First-principles data

α-cristobalite SiO2(101) with 4.9 single silanols per nm², C atom (in C12H31MoN4; bonded to 3 H and C; C-C 1.54 Å; one of 3 alike) of the adsorbed product of the step O-H* + Mo(NtBu)2(NMe2)2 → O-Mo(NtBu)(NHtBu)(NMe2)2*, coverage 0.61 per nm² by PBEsol ΔSCF on r2SCAN+rVV10 geometries (remark: its lab check passed, but had no case like this; the product may have lower forms) -> core-level C 1s binding energy (from the vacuum level of the adsorbate-free surface, calibrated to one measured line) 290.74 eV
gaseous bis(acetylacetonato)palladium (Pd(acac)2), C atom (bonded to 3 H and C; one of 4 alike), isolated molecule by PBEsol ΔSCF on r2SCAN+rVV10 geometries (remark: its lab check passed, but lacked some of these elements) -> core-level C 1s binding energy (from the vacuum level, calibrated to one measured line) 290.56 eV, core-level C 1s binding-energy shift (relative to C bonded to 4 H in gaseous CH4) -0.28 eV